First-principles data

When the yttrium-magnesium pair (Y_Al–Mg_Al) in corundum (Al2O3) (global-minimum configuration found for each charge state) is calculated with HSEsol (remark: the supercell may bias an open shell's anisotropy; not checked against measurements), the linear strain dependence of the formation energy under in-plane biaxial tension on (001), defect charge +1, Fermi level pinned at the valence band edge is -492 meV/%, the strain derivative of the defect formation energy for uniaxial stress along [100] (tensile strain positive), charge state +1, EF at the VBM, minimum over defect orientations is -212 meV/% and the strain coefficient of the formation energy (tension positive) for uniaxial loading along [100] with free lateral relaxation, most positive over orientations, charge +1, Fermi level at EV is -141 meV/%.
We ran r2SCAN meta-GGA on Mg on Zr's site next to Nb on Zr's site in monoclinic ZrO2 in P21/c (in its lowest form at each charge) (remark: the pair may not be bound; the supercell may bias an open shell's anisotropy; not checked against measurements) and found that its linear strain dependence of the formation energy under in-plane biaxial tension on (001), defect charge -3, Fermi level pinned at the valence band edge is -85 meV/% and its strain derivative of the defect formation energy under uniaxial tension along [100], charge state -3, Fermi level at the VBM is -134 meV/%.
We ran HSE06 hybrid DFT on the gallium-aluminum pair (Ga_Ge–Al_Ge) in rutile GeO2 in P4_2/mnm (global-minimum configuration found for each charge state) (remark: the supercell may bias an open shell's anisotropy; not checked against measurements) and found that its linear strain dependence of the formation energy under in-plane biaxial tension on (001), defect charge -1, Fermi level pinned at the valence band edge is -54 meV/% and its strain derivative of the defect formation energy under uniaxial tension along [100], charge state -1, Fermi level at the VBM is -15 meV/%.
When C on O's site next to Hf on Si's site in alpha-quartz SiO2 in P3221 (in its lowest form at each charge) is calculated with HSE06 hybrid DFT (remark: depends on the cell's size; the supercell may bias an open shell's anisotropy; not checked against measurements), the linear strain dependence of the formation energy under in-plane biaxial tension on (001), defect charge +1, Fermi level pinned at the valence band edge is -87 meV/%, the strain derivative of the defect formation energy for uniaxial stress along [100] (tensile strain positive), charge state +1, EF at the VBM, minimum over defect orientations is -128 meV/% and the strain coefficient of the formation energy (tension positive) for uniaxial loading along [100] with free lateral relaxation, most positive over orientations, charge +1, Fermi level at EV is 55 meV/%.
We ran DD-r²SCAN on the carbon-aluminum pair (C_Si–Al_Si) in β-Si3N4 in P6_3/m (global-minimum configuration found for each charge state) (remark: the supercell may bias an open shell's anisotropy; not checked against measurements) and found that its slope of the defect formation energy versus biaxial strain in the (001) plane (tensile positive) for charge state 0 is -147 meV/%, its dE_f/dε for uniaxial stress ∥ [100] (ε > 0 in tension, q = 0, min. over orientations) is -120 meV/% and its strain sensitivity of the defect formation energy under [100] uniaxial tensile stress, signed maximum over orientations (q = 0) is 66 meV/%.
We ran HSE06 hybrid DFT on the nitrogen-hafnium pair (N_O–Hf_In) in bixbyite In2O3 (global-minimum configuration found for each charge state) (remark: the pair may not be bound; the supercell may bias an open shell's anisotropy; not checked against measurements) and found that its biaxial strain coefficient of the defect formation energy ((001) plane, tensile positive), lowest value over all orientations, charge state +1, Fermi energy at the valence-band edge is -41 meV/%, its largest (most positive) strain derivative of the formation energy among defect orientations, (001) biaxial tension, charge state +1, Fermi level at the valence band maximum is -5 meV/%, its strain derivative of the defect formation energy for uniaxial stress along [110] (tensile strain positive), charge state +1, EF at the VBM, minimum over defect orientations is -27 meV/% and its strain coefficient of the formation energy (tension positive) for uniaxial loading along [110] with free lateral relaxation, most positive over orientations, charge +1, Fermi level at EV is 1 meV/%.
We ran r2SCAN meta-GGA on the tin-lithium pair (Sn_Ga–Li_Ga) in β-Ga2O3 (global-minimum configuration found for each charge state) (remark: the supercell may bias an open shell's anisotropy; not checked against measurements) and found that its linear strain dependence of the formation energy under in-plane biaxial tension on (001), defect charge +1, Fermi level pinned at the valence band edge is -177 meV/% and its strain derivative of the defect formation energy under uniaxial tension along [100], charge state +1, Fermi level at the VBM is -77 meV/%.
When Ti on Hf's site next to interstitial H in HfO2 in Pca21 (in its lowest form at each charge) is calculated with HSE06 hybrid DFT (remark: the supercell may bias an open shell's anisotropy; not checked against measurements), the slope of the defect formation energy versus biaxial strain in the (001) plane (tensile positive) for charge state 0 is 25 meV/% and the strain coefficient of the formation energy for uniaxial stress along [100], tension positive, charge state q = 0 is 7 meV/%.
We ran HSE06 hybrid DFT on the vacancy-titanium pair (V_Mg–Ti_Mg) in MgO (global-minimum configuration found for each charge state) (remark: the supercell may bias an open shell's anisotropy; not checked against measurements) and found that its biaxial strain coefficient of the defect formation energy ((001) plane, tensile positive), lowest value over all orientations, charge state -1, Fermi energy at the valence-band edge is -64 meV/%, its largest (most positive) strain derivative of the formation energy among defect orientations, (001) biaxial tension, charge state -1, Fermi level at the valence band maximum is -22 meV/%, its strain derivative of the defect formation energy for uniaxial stress along [110] (tensile strain positive), charge state -1, EF at the VBM, minimum over defect orientations is -31 meV/% and its strain coefficient of the formation energy (tension positive) for uniaxial loading along [110] with free lateral relaxation, most positive over orientations, charge -1, Fermi level at EV is -9 meV/%.